Simulation summary

According to rev-vdW-DF2, H2 adsorbed on Ru(0001) precovered with 1.3 dmbd per nm² (1.59 nm² cell, dmbd: 2,3-dimethylbutadiene) has a shortest H-Ru distance (adsorbate H, surface Ru) of 1.72 angstrom and a d_H–H of the adsorbed species of 0.95 angstrom.
At the rev-vdW-DF2 level, RuH(PF3)4 adsorbed on Ru/Si-terminated CsCl-type RuSi(110) (remark: some starts fell apart, so it may be short-lived) shows a shortest H-Ru distance (adsorbate H, surface Ru) of 1.81 angstrom, a longest ruthenium-phosphorus bond length in the adsorbate of 2.29 angstrom, a longest fluorine-phosphorus bond length in the adsorbate of 1.58 angstrom and an internal Ru-H bond length of the adsorbate of 1.82 angstrom.
At the rev-vdW-DF2 level, SiH$_{3}$ adsorbed at the bare (110) facet of RuAl (not dissociated, surface concentration 1.00E14 cm-2) (remark: partly dissociated, with a bond stretched by over 18%; at best metastable, as a reacted form is lower in r2SCAN+rVV10) shows a shortest adsorbate–surface H–Ru distance of 1.71 angstrom.
According to rev-vdW-DF2, SiH$_{4}$ adsorbed at the bare (110) facet of RuO$_{2}$ (not dissociated, surface concentration 0.85E14 cm-2) (remark: at best metastable, as a reacted form is lower in r2SCAN+rVV10) has a shortest adsorbate–surface H–Ru distance of 1.74 angstrom.